## ScZnAlO₄ [#160], ε_[0001] = -1.2%, uniaxial
r2SCAN results
unit-cell parameter a: 3.234 angstrom
c lattice constant: 25.01 angstrom
ρ_calc: 4.428 g/cm³
average distance from each atom to its closest neighbor: 1.919 angstrom
shortest center-to-vertex distance in the Al coordination polyhedron: 1.849 angstrom
longest Al bond length in the first coordination shell: 1.867 angstrom